DFT results

ScIrRh6 (Fm-3m, no. 225), neutral scandium monovacancy (V(Sc)), calculated in a cell of 32 atoms
functional: r²SCAN+SOC
density of states within about 0.4 eV of the Fermi energy: 0.949 states/eV per atom